Computed values

Compound & Case & Theory & Remark & Precursor-state adsorption energy before reaction (negative = bound) [eV] & Reaction energy from separated reactants to separated products [eV] & Energy of reaction from isolated reactants to adsorbed products, before any product desorbs [eV] & Desorption energy of the gaseous product [eV] \\
\hline
dimerized Si(100)-(2×1), θ(H) = 1 ML, one H on every dimer atom & reaction Si-H* + SiMe3Cl → Si-SiMe3* + HCl (ligand exchange on a hydrogen-ended surface), A = 1.18 nm² per surface cell & rev-vdW-DF2//r²SCAN+rVV10 & not checked against measurements & -0.31 & 0.73 & 0.75 & -0.02 \\